Calculated properties

Q: What does a mean-field microkinetic model on rev-vdW-DF2 (worse than guessing on published processes) give for thermal ALD of Ru on Ru(0001) from Ru(C6H6)(tmm), then (CH3)2NNH2 (doses: 10 Pa for 2 s then 100 Pa for 10 s, with 5 s purges, tmm: trimethylenemethane) (remark: this model missed its lab check; the model has no sink for the precursor's carbon, so any that stays limits growth; self-limited growth, with solid C favoured)?
A: The net Ru growth per cycle at 400 °C is 0.38 atoms/nm².